First-principles data

[r2SCAN] Zr2CuIn3 (space group Cm): volume-normalised absorption cross-section of a small spherical particle in water over 400–700 nm = 12 μm²/μm³, volume-normalised absorption cross-section of a small spherical particle in water over 700–1350 nm = 5.3 μm²/μm³
[r2SCAN] Ca2Zn5Al (space group Cmcm): nearest-neighbour spacing d(Zn–Zn) = 2.53 Å, NN Zn–Al separation = 2.57 Å, NN Ca–Zn separation = 3.10 Å
[r2SCAN] GdBaO3 (space group Imma): unscreened plasma frequency = 2.89 eV, √⟨v_F²⟩ = 4.40 ×10⁵ m/s, product of electrical resistivity ρ and carrier mean free path λ = 27.3 ×10⁻¹⁶ Ω m², ω_p,min = 2.73 eV, maximum plasma energy ħω_p = 3.01 eV, ρλ product along the best axis = 25.9 ×10⁻¹⁶ Ω m²
[r2SCAN+U shifted to the HSE06 gap] Cr4O3F9 (space group P1): photon energy at which the direct absorption coefficient reaches 10 μm⁻¹ = 1.92 eV
[r2SCAN] Ga3In4ZnBa2 (space group P-4m2): Ba 5d partial density of states at the Fermi level per eV per Ba atom = 0.29, Zn 3d partial density of states at the Fermi level per eV per Zn atom = 0.007, In 5s partial density of states at the Fermi level per eV per In atom = 0.049, In 5p partial density of states at the Fermi level per eV per In atom = 0.27, Ga 4s partial density of states at the Fermi level per eV per Ga atom = 0.026, Ga 4p partial density of states at the Fermi level per eV per Ga atom = 0.25
[r2SCAN+rVV10] K3La3HfS8 (space group R-3m): E above hull = 32 meV per atom, E_coh = 5.23 eV/atom, theoretical density = 3.68 g cm⁻³, spin-orbit-corrected formation energy per atom = -2.109 eV/atom
[r2SCAN shifted to the HSE06 gap] CsNp3O9 (space group P6/mmm): refractive index perpendicular to the c axis at 589 nm = 2.34, refractive index n_c at 589 nm = 2.33
[r2SCAN] GaIrHfSc (space group P4mm): Sc 3d partial density of states at the Fermi level per eV per Sc atom = 0.51, Hf 5d partial density of states at the Fermi level per eV per Hf atom = 0.52, Ir 5d partial density of states at the Fermi level per eV per Ir atom = 0.53, Ga 4s partial density of states at the Fermi level per eV per Ga atom = 0.049, Ga 4p partial density of states at the Fermi level per eV per Ga atom = 0.13